Calculated properties

formula, symmetry, case, theory, remark, result, measured
tungsten dibromide dioxide, Pmma, -, rev-vdW-DF2, -, d_max from O to its first coordination shell 1.898 angstrom, -
Fe2PBr, P4mm, spins alternating (001) planes, DFT-LDA, -, net magnetization 0.00 Bohr magnetons per atom, -
In2Ga2SSe3, P3m1, -, HSE06@PBE, -, calculated band gap Eg 1.22 eV, -
WReSnSe6, Cm, ε_biax = -1% in the (001) plane, PBE+D3(BJ), -, lattice parameter a 11.88 angstrom; unit-cell parameter b 3.146 angstrom; c 10.56 angstrom; density 8.425 g/cm^3; avg. NN distance rNN 2.574 angstrom; shortest W–X distance (X in the first shell) 2.528 angstrom, -
ordered Hf0.5Zr0.5O2, P-4m2, "biaxially strained by +3% in the (100) plane, cell otherwise fixed", r2SCAN meta-GGA, without LO-TO splitting, top zone-centre optical mode 625 1/cm, -
Fe2CoNi, P4/mmm, ε_biax = -0.5% in the (001) plane, DFT (PBEsol), -, net magnetization 2.01 Bohr magnetons per atom, -
1T-chromium diselenide, -, ε_biax = -0.75% in the (0001) plane, r2SCAN meta-GGA, -, net magnetization 0.77 Bohr magnetons per atom, -
Ta3Mo3N4, P4mm, +0.5% uniaxial strain parallel to [110], SevenNet-0 (machine-learned potential), -, lowest zone-center optical phonon frequency (negative if imaginary) 28.84 1/cm, -
4H-silicon carbide, -, ε_biax = +2.4% in the (0001) plane, GFN1-xTB (tight binding), -, strain energy Es 19.08 meV/atom; mean in-plane stress σ∥ (positive = tensile) 10.83 GPa, -
L10 GaMn, -, -, r²SCAN+rVV10, not the ground state; doubtful: it relaxed to a cell whose proportions differ from the given one's by over 8%, electronic density of states near the Fermi level (within about 0.4 eV) 0.560 states/eV per atom; largest local spin magnetic moment μ_spin 3.668 Bohr magnetons, -
Ga2PN, Ima2, ordered variant in Ima2, MACE-MPA-0 (machine-learned potential), -, E_f -0.22 eV per atom, -
indium niobate, C2/m, -, DFT (PBEsol), doubtful, electron band mass 3.32 m₀, -
ordered Cs0.5Li0.5NbO3, R32, -, SevenNet-0 (machine-learned potential), -, lowest zone-center optical phonon frequency (negative if imaginary) -263.9 1/cm, -
strontium lanthanum gallate, I4mm, ε_biax = +0.75% in the (110) plane, vdW-DF-cx, -, strain energy Es 1.371 meV/atom; mean in-plane stress σ∥ (positive = tensile) 2.104 GPa, -
cubic perovskite KMgF3, Pm-3m, -0.5% biaxial strain in the (110) plane, DFT-LDA, -, calculated band gap Eg 6.68 eV, -
CdSn3S4, P4mm, -, rev-vdW-DF2, -, E_f -0.41 eV per atom, -
ordered W0.5Mo0.5Se2, -, "sheet, in-plane strain: +2%, biaxial", Stillinger-Weber (force field), without LO-TO splitting, top zone-centre optical mode 392 1/cm, -
Sn2CO2, -, "sheet, +3% biaxial strain in its plane", r2SCAN meta-GGA, without LO-TO splitting, top zone-centre optical mode 657 1/cm, -
CoAgAl6, P-6m2, -, r2SCAN meta-GGA, -, electronic density of states near the Fermi level (within about 0.2 eV) 0.450 states/eV per atom, -
ScGe2SbTe5, P3m1, -, vdW-DF-cx, -, electron band mass 0.27 m₀, -
ordered NaTa0.5Nb0.5O3, Pm, -, MACE-MPA-0 (machine-learned potential), -, mean atomic volume 12.9 Å³ per atom, -
AgCu2In, F-43m, -, optB88-vdW, -, electronic density of states near the Fermi level (within about 0.2 eV) 0.271 states/eV per atom; mean Fermi velocity ⟨vF⟩ 12.80 10⁵ m/s, -
Li6S2HI, C2, ε_biax = +1.5% in the (001) plane, DFT (PBEsol), -, lattice parameter a 6.763 angstrom; unit-cell parameter b 6.124 angstrom; c 8.912 angstrom; density 2.116 g/cm^3; avg. NN distance rNN 2.221 angstrom; shortest H–X distance (X in the first shell) 1.849 angstrom, -
ordered Mg0.75Zn0.25O, P3m1, -, DFT-LDA, -, E_f -2.66 eV per atom, -
FeNiO2, C2/m, +1% uniaxial strain parallel to [010], SevenNet-l3i5 (machine-learned potential), doubtful: it relaxed to a cell whose proportions differ from the given one's by over 8%, strain energy Es 0.507 meV/atom; longitudinal stress in uniaxial tension (+) or compression (−) 1.513 GPa, -
CsInCl4, P42/nmc, -2.25% biaxial strain in the (001) plane, DFT (PBEsol), -, strain energy Es 2.719 meV/atom; mean in-plane stress σ∥ (positive = tensile) -0.464 GPa, -
NbTi3O8, Immm, ε_biax = -0.5% in the (001) plane, PET-OMat-S (machine-learned potential), -, strain energy Es 0.887 meV/atom; mean in-plane stress σ∥ (positive = tensile) -2.665 GPa, -
nickel monosilicide, Cmmm, with the lattice vectors of TiSi, DFT (PBEsol), -, lowest zone-center optical phonon frequency (negative if imaginary) -136.5 1/cm, -
Pb2OS, P-4m2, -, GLLB-SC, -, directionally averaged hole effective mass (harmonic mean) 0.746 m₀, -
LaYNb2O8, P2, ε_biax = +0.75% in the (100) plane, r2SCAN meta-GGA, -, lattice parameter a 5.168 angstrom; unit-cell parameter b 5.617 angstrom; c 5.451 angstrom; density 5.714 g/cm^3; avg. NN distance rNN 1.983 angstrom; shortest Nb–X distance (X in the first shell) 1.852 angstrom, -
Mo2S3, P21/m, +2.4% biaxial strain in the (100) plane, DFT (PBE), -, lattice parameter a 6.082 angstrom; unit-cell parameter b 3.283 angstrom; c 8.878 angstrom; density 5.554 g/cm^3; avg. NN distance rNN 2.393 angstrom; shortest Mo–X distance (X in the first shell) 2.332 angstrom, unstrained Mo2S3 (P21/m): density 5.9 g/cm³
ordered Sn0.5Si0.5O2, Cmmm, -, GW (G0W0@PBE), -, calculated smallest direct gap 4.145 eV, -